gallium zinc oxide (amorphous, 1 Ga per 1 Zn), Zn atom (bonded to 4 O; 3.10 Å from the defect) at an O vacancy holding one H (charge +1; as H on metal; the missing O was bonded to 2 Ga and 2 Zn; nearest metals Zn at 1.8 Å, Zn at 2.0 Å, Ga at 2.5 Å, Zn at 3.0 Å and Ga at 3.0 Å) by DFT (r2SCAN) (remark: such values missed their lab check; a learned potential made the glass) -> QCC C_Q for Zn-67 -22.1 MHz, electric field gradient asymmetry parameter 0.73
the reaction SiCl* → Cl* + Si* on Co/Si-terminated CoSi(100) by harmonic transition-state theory on optB88-vdW//rev-vdW-DF2 (remark: the same calculation in rev-vdW-DF2 missed its lab check on barriers) -> decadic logarithm of the forward rate coefficient in s⁻¹ at 200 °C 11.7, decadic logarithm of the forward rate coefficient in s⁻¹ at 300 °C 11.8, decadic logarithm of the forward rate coefficient in s⁻¹ at 400 °C 11.9, log10 kb (s⁻¹ per site, unit coverages) at 300 °C 12.1
hydroxylated anatase TiO2(001), with 4.7 terminal OH per nm², after replacing 1.6 OH per nm² by Br, surface area of 1.28 nm² per cell by RPBE//r²SCAN+rVV10 (remark: a rebuilt layer, which a real surface needn't reach) -> ΔV_vac relative to the unmodified surface, referenced to the bulk-like potential in the slab interior 0.24 eV
C [Fd-3m], O on C's site, charge -1, 1 unpaired electron, no free-carrier scattering, 1e20 defects/cm³ by HSE06 (partly with r²SCAN force constants) + T-matrix and Boltzmann transport (remark: the same calculation in r2SCAN missed its lab check on dopants that give free carriers; leaves out scattering by the defect's spin or reorientation; rough, as its spin state depends on the k-points) -> defect contribution to the mean phonon scattering rate at 4 THz 0.43 ns⁻¹, defect contribution to the mean phonon scattering rate at 6 THz 2.9 ns⁻¹, defect contribution to the mean phonon scattering rate at 8 THz 17 ns⁻¹, defect contribution to the mean phonon scattering rate at 12 THz 180 ns⁻¹, defect contribution to the mean phonon scattering rate at 16 THz 140 ns⁻¹, defect contribution to the mean phonon scattering rate at 24 THz 110 ns⁻¹
clean (001) surface of C54-type TiSi2, reaction [C5H7O2]* + Ru(tmm)(CO)3 → [C5H7O2]Ru(tmm)(CO)2* + CO (Ru(tmm)(CO)3 = tricarbonyl(trimethylenemethane)ruthenium) at a full inhibitor layer of acetylacetone (enol) (bound by Hacac → C5H7O2* + H*; 2.6 per nm²), less one molecule per cell,, A = 1.57 nm² per cell by optB88-vdW//r²SCAN+rVV10 (remark: not checked against measurements; the slab has a lower form; the top may be a constrained point on the way into the layer) -> ΔETS (vs. separated reactants) 0.26 eV
H loss from cyclo[CH(O)CH2CHCHCHCH]* to the surface, giving cyclo[CCH2CH(O)CHCHCH]* + H*, on Mo(110) by harmonic transition-state theory on optB88-vdW//rev-vdW-DF2 (remark: the same calculation in rev-vdW-DF2 missed its lab check on barriers) -> decadic logarithm of the forward rate coefficient in s⁻¹ at 200 °C 7.5, decadic logarithm of the forward rate coefficient in s⁻¹ at 300 °C 8.5, decadic logarithm of the forward rate coefficient in s⁻¹ at 400 °C 9.2, log10 kb (s⁻¹ per site, unit coverages) at 300 °C 4.6
2H-tungsten diselenide [#194], K(W) center, growth conditions chosen to minimise the dopant's formation energy, chemical potentials of -2.35 eV (K) and -1.76 eV (W) referenced to the elements by r²SCAN+rVV10 with HSE06 band edges (remark: not converged with the cell's size; not checked against measurements) -> ΔEf(q = +1) with the Fermi energy at the VBM 6.05 eV, ΔEf(q = 0) with the Fermi energy at the VBM 6.02 eV
gaseous Ga(mmp)3, mmp: 1-methoxy-2-methyl-2-propoxo by PBE0-D3(BJ) -> permanent dipole moment 1.57 D, energy of the highest occupied molecular orbital -6.68 eV, computed H-L gap 6.45 eV, zero point energy 1257.1 kJ mol⁻¹, molar entropy under standard conditions of pressure, 298 K 745 J/(mol K), wavenumber of the strongest IR-active mode in the harmonic approximation 1215 1/cm